Calculated properties

TaV<sub>5</sub>N<sub>6</sub> (P-6m2) by DFT (PBE) -> volume 9.1 Å^3/atom
Cd<sub>4</sub>S<sub>2</sub>TeSe (Amm2) by r2SCAN meta-GGA -> volume 28.6 Å^3/atom